Computed values

Q: What does GGA-PBEsol give for Al4 Fe1 Mn3 [P4/mmm] (remark: doubtful: it relaxed to a cell whose proportions differ from the given one's by over 8%)?
A: The lowest zone-center optical phonon frequency (negative if imaginary) is 128.5 cm^-1.

Q: What does SevenNet-l3i5+D3(BJ) (machine-learned potential) give for S2 Se4 Sn3 [P3m1]?
A: The lowest zone-center optical phonon frequency (negative if imaginary) is 19.55 cm^-1.

Task: estimate the GGA-PBEsol result for Ir3 Y2 Zn1 [R-3m].
Answer: lowest zone-center optical phonon frequency (negative if imaginary) 50.84 cm^-1, phonon-induced electrical resistivity parallel to the basal plane at 300 K 64.46 micro-ohm cm, phonon-limited electrical resistivity ρc at 300 K 42.88 micro-ohm cm, λ 0.649 and average distance an electron travels between collisions at 300 K 2.902 nm

Task: estimate the r²SCAN result for Ba1 Br1 H1 S1 [P63mc] (at the lattice parameters of BaHSI).
Answer: lowest zone-center optical phonon frequency (negative if imaginary) 21.95 cm^-1, average ε∞ 2.826, long-wavelength index of refraction (isotropic average) 1.681 and birefringence (ne − no) -0.092

Task: estimate the GGA-PBEsol result for Ag1 Au1 Ba1 F6 [C2] (under +4.5% shear between [001] and [010]).
Answer: lowest zone-center optical phonon frequency (negative if imaginary) 47.93 cm^-1

Q: What does GGA-PBEsol give for Al1 In3 N1 Sb3 [Amm2] (under +1.5% shear between [010] and [001])?
A: The lowest zone-center optical phonon frequency (negative if imaginary) is 33.24 cm^-1.

Q: What does HSEsol give for Ni1 Pt1 Sn2 [P-3m1] (at the lattice parameters of NiPtBi2)?
A: The lowest zone-center optical phonon frequency (negative if imaginary) is 95.09 cm^-1.

Task: estimate the GGA-PBEsol result for As2 Bi1 La3 [P-3m1].
Answer: lowest zone-center optical phonon frequency (negative if imaginary) 70.54 cm^-1

Task: estimate the HSEsol result for Na2AuCl [Fm-3m].
Answer: lowest zone-center optical phonon frequency (negative if imaginary) 72.98 cm^-1

Q: What does GGA-PBEsol give for barium aluminum niobate [Fm-3m] (uniaxial strain ∥ [111]: +3%)?
A: The lowest zone-center optical phonon frequency (negative if imaginary) is 120.2 cm^-1, the average ε∞ is 4.949, the long-wavelength index of refraction (isotropic average) is 2.225 and the birefringence (ne − no) is 0.013.

Task: estimate the PET-OMAD-S (machine-learned potential) result for C2 La1 N1 Y2 [P-3m1] ((0001) plane strained biaxially by +2%).
Answer: lowest zone-center optical phonon frequency (negative if imaginary) 84.66 cm^-1

Task: estimate the GGA-PBEsol result for Al5 Mo1 Pt1 Ti1 [Pmm2].
Answer: lowest zone-center optical phonon frequency (negative if imaginary) 99.25 cm^-1, λ 0.679 and average distance an electron travels between collisions at 300 K 3.313 nm

Q: What does HSE give for Ag1 Al1 Zn1 [P-6m2] (at the lattice parameters of MgAgZn)?
A: The lowest zone-center optical phonon frequency (negative if imaginary) is -35.89 cm^-1.

Q: What does LDA give for SiF4 [I-43m]?
A: The lowest zone-center optical phonon frequency (negative if imaginary) is 131.3 cm^-1.

Task: estimate the PBEsol+D4 result for H4 K1 Mg1 Rb1 [I4mm] (at 15 GPa).
Answer: lowest zone-center optical phonon frequency (negative if imaginary) 118.8 cm^-1, average ε∞ 3.740, long-wavelength index of refraction (isotropic average) 1.934 and birefringence (ne − no) -0.018

Q: What does HSE give for Ba2SiS4 [P21/m]?
A: The lowest zone-center optical phonon frequency (negative if imaginary) is 51.23 cm^-1.

Q: What does r2SCAN+D3(BJ) give for 1T-TaS2 [P-3m1] (-1.2% biaxial strain in the (0001) plane)?
A: The lowest zone-center optical phonon frequency (negative if imaginary) is 230.3 cm^-1.

Q: What does r²SCAN give for Mo1 Ni3 [Pmmm] (at the lattice parameters of MoPt3)?
A: The lowest zone-center optical phonon frequency (negative if imaginary) is -65.19 cm^-1.

Task: estimate the HISS+SOC result for hR24-tungsten triboride [R-3m].
Answer: lowest zone-center optical phonon frequency (negative if imaginary) 205.2 cm^-1

Q: What does GGA-PBEsol give for Al3 As2 P1 [Pmm2]?
A: The lowest zone-center optical phonon frequency (negative if imaginary) is 68.45 cm^-1.

Task: estimate the r²SCAN result for Cd1 Se1 Te4 Zn4 [R3m].
Answer: lowest zone-center optical phonon frequency (negative if imaginary) 26.41 cm^-1

Task: estimate the optPBE-vdW result for Ag1 Bi3 S6 [P-1] (uniaxial strain ∥ [010]: +1.6%).
Answer: lowest zone-center optical phonon frequency (negative if imaginary) 26.79 cm^-1

Task: estimate the GGA-PBEsol result for CaGa2Se2Te2 [Cccm].
Answer: lowest zone-center optical phonon frequency (negative if imaginary) 36.73 cm^-1

Task: estimate the PET-MAD-S 1.6 (machine-learned potential) result for ordered Sn0.5Ge0.5 [C2/m] (at 2 GPa).
Answer: lowest zone-center optical phonon frequency (negative if imaginary) 43.08 cm^-1

Task: estimate the GFN1-xTB (tight binding) result for rutile ruthenia.
Answer: lowest zone-center optical phonon frequency (negative if imaginary) 156.0 cm^-1

Q: What does MACE-MPA-0 (machine-learned potential) give for Cr5 Te1 [Cmmm] (at 8 GPa)?
A: The lowest zone-center optical phonon frequency (negative if imaginary) is 63.56 cm^-1.

Task: estimate the GGA-PBEsol result for Ni2 Si3 Ta1 [P-4m2].
Answer: lowest zone-center optical phonon frequency (negative if imaginary) 144.8 cm^-1

Task: estimate the WC result for Bi2 Cd1 K4 [R-3m].
Answer: lowest zone-center optical phonon frequency (negative if imaginary) 15.93 cm^-1

Task: estimate the MACE-MPA-0 (machine-learned potential) result for Ir1 Mo2 Ni1 [Pmmm].
Answer: lowest zone-center optical phonon frequency (negative if imaginary) 98.51 cm^-1

Q: What does vdW-DF give for trisodium orthovanadate [P-43m]?
A: The lowest zone-center optical phonon frequency (negative if imaginary) is 128.6 cm^-1.

Task: estimate the HSE result for B1 Ca3 N3 [P4/mmm].
Answer: lowest zone-center optical phonon frequency (negative if imaginary) 109.5 cm^-1

Q: What does GGA-PBEsol give for I3 K2 Na1 [P-3m1]?
A: The lowest zone-center optical phonon frequency (negative if imaginary) is 42.30 cm^-1, the average ε∞ is 3.119, the long-wavelength index of refraction (isotropic average) is 1.766 and the birefringence (ne − no) is -0.001.